Simulation summary

Crystal & Case & Theory & Remark & Single-atom removal energy, referenced to an isolated adatom on the surface [eV] & Dissociation energy into adsorbed 4-atom and 2-atom clusters [eV] & Dissociation energy into adsorbed 3-atom and 3-atom clusters [eV] \\
\hline
6-atom Rh cluster supported on α-cristobalite SiO$_{2}$(101) with a single-silanol density of 4.9 nm⁻² & lowest-energy isomer identified, without surface reaction & r2SCAN+rVV10 & this method missed its lab check; may include a change of the surface itself; rests on an intact structure that is metastable against reacting with the surface & 2.94 & 4.01 & 4.14 \\